zinc-blende InSb [F-43m]; r2SCAN meta-GGA; mean phonon thermal conductivity κ<sub>ph</sub> at a temperature of 300 K 16.02 W/(m·K); direction-averaged lattice contribution to the thermal conductivity at 300 K with every element isotopically pure 16.13 W/(m·K) [experimental value: thermal conductivity = 0.17 W/(cm K) (273 K)]
Al2CS [I-42d]; r2SCAN meta-GGA; G<sub>Hill</sub> 75.23 GPa; polycrystalline Young's modulus (Hill) 187.2 GPa; elastic stiffness constant C<sub>11</sub> 187.4 GPa; elastic stiffness constant C<sub>12</sub> 85.66 GPa; elastic stiffness constant C<sub>13</sub> 91.52 GPa
tetragonal Mo<sub>2</sub>RhNi [P4/mmm]; r2SCAN+rVV10; electronic DOS in a window of about ±0.2 eV centered on the Fermi energy 0.801 states/eV per atom; avg. Fermi velocity v<sub>F</sub> 3.560 10⁵ m/s; isotropically averaged Drude plasma energy 5.979 eV; intraband plasma energy for polarisation parallel to the basal plane 6.356 eV; Drude ħω_p (c-axis component) 5.143 eV; ρ<sub>0λ</sub> averaged over transport directions 8.764 10⁻¹⁶ Ω m²
Sr2CuZn [R3m], +2.4% uniaxial strain along [11-20]; DFT (PBEsol); lowest optical-branch frequency at the BZ center (negative for an imaginary mode) 67.02 1/cm
CaAg2SiS4 [I222]; PET-MAD-S 1.6+D3(BJ) (machine-learned potential); volume 21 Å³/atom
trigonal CaPbSeO<sub>6</sub> [P312]; HSE06 hybrid DFT (remark: doubtful); hole eff. mass (directional harmonic avg.) 5.645 m₀
orthorhombic Rb<sub>2</sub>PbAs<sub>2</sub> [Ibam]; PET-OMat-S (machine-learned potential); volume 40 Å³/atom
tetragonal K<sub>2</sub>PCl<sub>5</sub> [I4mm]; DD-RSH-CAM; computed lowest direct bandgap 5.742 eV
Fe2Pd5Pt [I4/mmm]; r2SCAN meta-GGA; formation enthalpy -0.2 eV per atom
ZrNb2ReS8 [P3m1], +0.8% biaxial strain in the (0001) plane; rVV10; unit-cell edge length a 3.438 Å; lattice parameter c 24.18 Å; density 4.827 g/cm3; ⟨d<sub>NN</sub>⟩ 2.514 Å; shortest bond length from Re to its first coordination sphere 2.453 Å; first-shell Re bond distance (max.) 2.455 Å
tetragonal Mn<sub>3</sub>PtN [P-4m2]; SevenNet-0 (machine-learned potential) (remark: doubtful); compression modulus 150 GPa
trigonal Co<sub>2</sub>AlGe<sub>2</sub> [P-3m1]; PET-OMat-S (machine-learned potential) (remark: without LO-TO splitting); highest-frequency Γ mode without LO–TO splitting 342 1/cm